Simulation summary

r2SCAN with HSE06 band edges gives a germanium antisite on the phosphorus site (Ge_P) in chalcopyrite MgGeP2 a unpaired electrons (charge +1) of 0.00, a unpaired electrons (charge 0) of 1 and a unpaired electrons (charge -1) of 0.00.
r2SCAN+rVV10 with HSE06 band edges predicts that substitutional zirconium on the scandium site (Zr_Sc) in BaCuScTe2Se in Cmcm, No. 63 (remark: further charges may be stable) has a unpaired electrons (charge +1) of 0.00 and a unpaired electrons (charge 0) of 1.
r2SCAN with HSE06 band edges predicts that S on O's site in LiC2O2 in C2/m (site 4h at 0 0.26 0.5) has a unpaired electrons (charge +1) of 1 and a unpaired electrons (charge 0) of 0.00.
r2SCAN with HSE06 band edges predicts that substitutional magnesium on the aluminum site (Mg_Al) in chalcopyrite CuAlS2 has a unpaired electrons (charge 0) of 1 and a unpaired electrons (charge -1) of 0.00.